We ran r2SCAN with semicore states on an O atom (bonded to 2 Ga and 2 Zn at 1.84 to 2.11 Å) in amorphous InGaZnO4 (cooled at 270 K/ps) (defect-free, quenched sample 2) (remark: such values missed their lab check; a learned potential made the glass; the sign means little, as η is near 1) and found that its ¹⁷O quadrupole coupling constant (C_Q) is -2.50 MHz.